DFT results

Crystal  Symmetry  Case  Theory  Remark  Result
Co₂B (cobalt boride)  I4/mcm, tetragonal  -  RPBE//rev-vdW-DF2  not checked against measurements  formation energy per atom -0.22 eV/atom
low-density amorphous InGaZnO₄ (5.53 g/cm³)  -  O atom (neighbours Ga at 1.77 Å (which has 3 O), In at 2.18 Å (5 O), In at 2.21 Å (5 O); 2.66 Å from the defect) at an O vacancy (charge +2; the missing O was bonded to 1 In, 1 Ga and 2 Zn; nearest metals Ga at 2.4 Å, In at 2.5 Å, Zn at 2.5 Å, Zn at 2.8 Å and Ga at 3.2 Å)  HSE06 ΔSCF on r2SCAN geometries  not checked against measurements; a learned potential made the glass; without the cell's charged background, about 0.2 eV higher per unit of positive charge  O 1s chemical shift in binding energy, referenced to the average of all O sites in the defect-free film 0.40 eV
(2×2)-O/Ru(0001) (0.25 ML, hcp hollow)  -  C atom (bonded to H and 2 C, and to Ru of the surface) of intact adsorbed Pt(MeCp)Me3, adsorbed at an areal density of 0.99/nm²  r2SCAN ΔSCF on r2SCAN+rVV10 geometries  its lab check passed, but had no case like this; partly dissociated, with a bond stretched by over 18%  C 1s binding energy (referenced to the Fermi level, calibrated to one measured line) 283.33 eV
sphalerite-structure ZnO:(Li,In) with 8.33 at.% Li and 8.33 at.% In relative to all cations  -  0 GPa, Zn₄₀Li₄In₄O₄₈ quasirandom supercell, single configuration  PBEsol  not checked against measurements  a lattice parameter 4.572 angstrom
dissociation step *SiCl₃CH₃ → *CH₃ + *SiCl₃ on the (110) facet of Mo  -  -  r2SCAN+rVV10//rev-vdW-DF2  not checked against measurements  reaction energy relative to isolated adsorbed species, without coadsorbate interactions -1.71 eV
wurtzite OZn  -  Ca substituting for Zn, uncharged defects, concentration 1×10^20 cm^-3  HSE06 (partly with r2SCAN force constants) + T-matrix and Boltzmann transport  the same calculation in r2SCAN missed its lab check; the longest shear waves are probably too slow  ⟨τ_ph-def⁻¹⟩ at 0.5 THz (IFC perturbation only) 0.051 ns⁻¹; ⟨τ_ph-def⁻¹⟩ at 1 THz (IFC perturbation only) 0.66 ns⁻¹
missing O atom near the interface of amorphous SiO₂ with amorphous InGaZnO₄  -  site in the amorphous SiO₂ film, 4.3 Å off interface 2, CN = 2 (Si)  HSE06  one site in one model; this method missed its lab check  isotropic 29Si hyperfine parameter at the most spin-polarized atom in charge state +1 -1061.0 MHz
AlN (aluminum nitride)  P6₃mc, hexagonal  periodically ordered alloy containing 1 Si_Al per 8 Al lattice sites, wurtzite-type, uncharged Al₇SiN₈ cell in space group P3m1, [0001] tensile loading with all other stresses relaxed to zero  r2SCAN  run without spin, though a magnetic state lies lower at the highest stress  true axial stress σ_t under 13.8% tensile strain 30.9 GPa; true axial stress σ_t under 15% tensile strain 27.1 GPa
Si(100)-(2×1), with one F on each dimer atom  -  etch step (*Si)2(*SiF)SiF + ClF(g) → (*Si)(*SiF)SiF2 + *SiCl (ClF breaking the Si-Si back bond), 1.18 nm² cell  rev-vdW-DF2//r2SCAN+rVV10  r2SCAN+rVV10 missed its lab check on barriers; a lower path may exist  energy barrier from the adsorbed reactants to the transition state 0.24 eV; transition-state energy minus the sum of the isolated reactant energies -0.02 eV; backward activation energy E_a,b 3.71 eV; ΔE‡_overall (maximum of E_j − E_i with state j after state i) 0.24 eV
conversion of surface-bound Sc(C5H5)2Cl and AlCl₃ into surface-bound Sc(C5H5)2 and AlCl₄ on the Al₃Sc(111) slab with mixed Al/Sc termination  -  -  harmonic transition-state theory on rev-vdW-DF2  this method missed its lab check on barriers; further bonds break past the saddle  log10 k_fwd (s⁻¹ per site, unit coverages) at 200 °C 6.0; log10 k_fwd (s⁻¹ per site, unit coverages) at 300 °C 7.2; log10 k_fwd (s⁻¹ per site, unit coverages) at 400 °C 8.1; log10 of the reverse rate coefficient in s⁻¹ per surface site at 300 °C, for unit coverages of the reacting species 13.1
reaction of adsorbed Al(CH₃)₂Cl with adsorbed Ti(CH₃)Cl₃ to give adsorbed Al(CH₃)₂Cl₂ and adsorbed Ti(CH₃)Cl₂ on Al-terminated γ-TiAl(110)  -  -  r2SCAN+rVV10//rev-vdW-DF2  this method puts whole depositions too far uphill; the energy of spin polarization is rev-vdW-DF2's; the slab's lower magnetic state isn't used  reaction energy relative to isolated adsorbed species, without coadsorbate interactions 0.68 eV
gas-phase electron-impact dissociative ionization e + IrFCl → IrCl⁺ + F + 2e  -  -  PBE0-D3(BJ)//ωB97X-D3(BJ)  not checked against measurements  thermodynamic threshold (T = 0 K) 13.56 eV